Computed values

r²SCAN predicts that MgMo₂Pt (F-43m) has a share of sunlight that a flat surface absorbs of 38 %, a plasmonic quality −ε1/ε2 at 633 nm of 0.00, a reflectance at 633 nm of 55 % and a transmittance of daylight through a film 10 nm thick of 15 %.

r²SCAN predicts that Nb₃Fe₃C (Fd-3m) has a largest atomic moment of 2.67 μB, a magnetisation of 0.75 T, a size of the spin polarisation at Fermi level of 41 % and a lead of parallel spins over the best other order of 161 meV per magnetic atom.